Simulation summary

| compound | system | theory | remark | core-level Hf 4f7/2 binding energy (from the vacuum level of the adsorbate-free surface, calibrated to one measured line) [eV] |
|---|---|---|---|---|
| amorphous HfO$_{2}$ with 6.7 OH groups/nm² | surface Hf atom (bonded to 6 O and H; 3.3 Å below the adsorbate-free surface's top heavy atom) beside intact adsorbed SiHMe3, adsorbed at a surface density of 0.84 × 10¹⁴ per cm² | r2SCAN ΔSCF on r2SCAN+rVV10 geometries | its lab check passed, but had no case like this; one small patch, and a learned potential made the glass; its calibration, in a metal, may not carry over; less sure for a transition metal in a compound | 20.74 |